Calculated properties

* PNO (Cc), +3% biaxial strain in the (001) plane: r2SCAN lowest optical phonon at the zone centre (negative if imaginary) 207.0 cm⁻¹, mean lattice thermal conductivity at 300 K 41.31 W/(m K), mean lattice thermal conductivity at 300 K with a single isotope of each element 41.35 W/(m K)
* PtK2Te2 (No. 71): r2SCAN volume 33 Å³ per atom
* silica (No. 20), uniaxial strain ∥ [001]: +4.5%, transverse dimensions constant: optB88-vdW (remark: doubtful: the cell's symmetry or starting geometry may have kept it from a lower structure) energy relative to the unstrained cell 10.68 meV/atom, uniaxial stress, positive in tension 1.464 GPa
* A15 iron: r2SCAN net moment 2.7 μB per atom [measured: Fe (phase not stated): saturation moment per atom 2.22 μB (bulk crystalline)]
* Cu4CaP2 (No. 166): optB88-vdW density of states within about 0.2 eV of the Fermi level 0.180 states/eV per atom
* MgHgZn2Te4 (P3m1), -3% biaxial strain in the (0001) plane: PBE0 volume 30 Å³ per atom
* Ca2ZnO2ClBr (I4mm), on the lattice of Sr2ZnO2ClBr: HSE06+BSE binding energy of the lowest direct exciton 0.647 eV, refractive index at 589 nm with excitons 1.968
* SiSSe (No. 12): HSE06+D3 computed band gap 3.4 eV